DFT results

* InGaZnO4 (space group P2/m), Sn on Ga's site next to interstitial H, with its cations ordered, net spin 1 μB at charge +1 and 0 μB at charge 0, in a metastable form at charge +1: DD-r²SCAN (remark: one charge is never the lowest (negative U); the pair isn't bound at some charges; such values missed their lab check) photon energy of vertical emission on electron capture at charge +1, if radiative 0.42 eV, vertical photoionization energy for electron emission from charge state 0 3.51 eV, vertical optical emission energy, defect to valence band, charge 0 before capture 0.57 eV, vertical absorption energy for exciting a valence band electron to the defect at charge +1 3.66 eV
* alpha-quartz SiO2 (space group P3_221), substitutional selenium on the oxygen site, net magnetization 1 μB (q = -1), 0 μB (q = -2), metastable geometry for q = -1: HSE (remark: one charge is never the lowest (negative U); such energies were too low in their lab check) photon energy of vertical emission on electron capture at charge -1, if radiative 1.36 eV, vertical photoionization energy for electron emission from charge state -2 3.42 eV, vertical optical emission energy, defect to valence band, charge -2 before capture 4.40 eV, vertical absorption energy for exciting a valence band electron to the defect at charge -1 6.46 eV
* diamond cubic Si (space group Fd-3m), zinc at an interstitial site, N↑ − N↓ equivalent to 1 μB at q = +1 and 0 μB at q = 0: r²SCAN (remark: such energies were too low in their lab check) photon energy of vertical emission on electron capture at charge +1, if radiative 0.37 eV, vertical photoionization energy for electron emission from charge state 0 0.39 eV, vertical optical emission energy, defect to valence band, charge 0 before capture 0.38 eV, vertical absorption energy for exciting a valence band electron to the defect at charge +1 0.40 eV
* 4H-SiC (space group P6_3mc), nickel at an interstitial site, N↑ − N↓ equivalent to 1 μB at q = +1 and 0 μB at q = 0: r²SCAN (remark: such energies were too low in their lab check) photon energy of vertical emission on electron capture at charge +1, if radiative 2.02 eV, vertical absorption energy for exciting a valence band electron to the defect at charge +1 0.59 eV
* monoclinic HfO2, substitutional molybdenum on the hafnium site, N↑ − N↓ equivalent to 1 μB at q = +1 and 2 μB at q = 0: DD-r²SCAN (remark: the host also self-traps holes; such values missed their lab check) vertical optical emission energy, defect to valence band, charge 0 before capture 1.86 eV, vertical absorption energy for exciting a valence band electron to the defect at charge +1 3.95 eV
* Ge-I, carbon at an interstitial site, N↑ − N↓ equivalent to 1 μB at q = +1 and 0 μB at q = 0: HISS (remark: the spin is unsure; such values missed their lab check) photon energy of vertical emission on electron capture at charge +1, if radiative 0.40 eV, vertical photoionization energy for electron emission from charge state 0 0.69 eV, vertical optical emission energy, defect to valence band, charge 0 before capture 0.37 eV, vertical absorption energy for exciting a valence band electron to the defect at charge +1 0.66 eV
* zinc-blende GaP (space group F-43m), W on Ga's site, net spin 2 μB at charge +1 and 1 μB at charge 0: HSE (remark: such energies were too low in their lab check) photon energy of vertical emission on electron capture at charge +1, if radiative 1.11 eV, vertical photoionization energy for electron emission from charge state 0 1.28 eV, vertical optical emission energy, defect to valence band, charge 0 before capture 0.97 eV, vertical absorption energy for exciting a valence band electron to the defect at charge +1 1.15 eV
* beta-Si3N4 (space group P63/m), Sb on N's site, on the N site with 3 Si neighbours at a mean 1.74 Å, net spin 1 μB at charge -3 and 0 μB at charge -4: DD-r²SCAN (remark: it has rearranged away from the named sites; one charge is never the lowest (negative U); an unsure charge correction; such values missed their lab check) photon energy of vertical emission on electron capture at charge -3, if radiative 0.27 eV, vertical photoionization energy for electron emission from charge state -4 2.11 eV, vertical optical emission energy, defect to valence band, charge -4 before capture 4.84 eV, vertical absorption energy for exciting a valence band electron to the defect at charge -3 6.68 eV
* wurtzite GaN (space group P6_3mc), iridium at an interstitial site, N↑ − N↓ equivalent to 0 μB at q = +1 and 1 μB at q = 0: HSE (remark: a lower electronic state was found; such energies were too low in their lab check) photon energy of vertical emission on electron capture at charge +1, if radiative 0.10 eV, vertical photoionization energy for electron emission from charge state 0 2.27 eV, vertical optical emission energy, defect to valence band, charge 0 before capture 0.95 eV, vertical absorption energy for exciting a valence band electron to the defect at charge +1 3.11 eV
* monoclinic Ga2O3, substitutional platinum on the gallium site, 6-coordinate Ga site, mean Ga–O bond length 2.00 Å, spin-only moments 1 μB (charge 0) and 0 μB (charge -1): DD-r²SCAN (remark: a lower electronic state was found; the host also self-traps holes; such values missed their lab check) vertical optical emission energy, defect to valence band, charge -1 before capture 3.25 eV
* rutile TiO2, substitutional silver on the titanium site, N↑ − N↓ equivalent to 1 μB at q = -2 and 0 μB at q = -3: DD-r²SCAN (remark: depends on the cell's size; such values missed their lab check) photon energy of vertical emission on electron capture at charge -2, if radiative 0.81 eV, vertical photoionization energy for electron emission from charge state -3 2.36 eV
* monoclinic ZrO2 (space group P2_1/c), fluorine at an interstitial site, net magnetization 1 μB (q = 0), 0 μB (q = -1), metastable geometry for q = -1: HISS (remark: such values missed their lab check) photon energy of vertical emission on electron capture at charge 0, if radiative 1.92 eV, vertical photoionization energy for electron emission from charge state -1 5.59 eV
* wurtzite AlN (space group P6_3mc), substitutional zirconium on the aluminum site, N↑ − N↓ equivalent to 0 μB at q = +1 and 1 μB at q = 0: HISS (remark: such values missed their lab check) photon energy of vertical emission on electron capture at charge +1, if radiative 0.72 eV, vertical photoionization energy for electron emission from charge state 0 2.44 eV, vertical optical emission energy, defect to valence band, charge 0 before capture 4.18 eV, vertical absorption energy for exciting a valence band electron to the defect at charge +1 5.90 eV
* wurtzite ZnO, nitrogen at an interstitial site, N↑ − N↓ equivalent to 0 μB at q = +3 and 1 μB at q = +2: DD-r²SCAN (remark: the same atoms are lower as another defect; one charge is never the lowest (negative U); such values missed their lab check) photon energy of vertical emission on electron capture at charge +3, if radiative 0.75 eV, vertical absorption energy for exciting a valence band electron to the defect at charge +3 2.60 eV
* corundum (Al2O3), substitutional selenium on the oxygen site, N↑ − N↓ equivalent to 0 μB at q = +6 and 1 μB at q = +5: DD-r²SCAN (remark: it has rearranged away from the named sites; an unsure charge correction; such values missed their lab check) photon energy of vertical emission on electron capture at charge +6, if radiative 6.07 eV, vertical absorption energy for exciting a valence band electron to the defect at charge +6 4.08 eV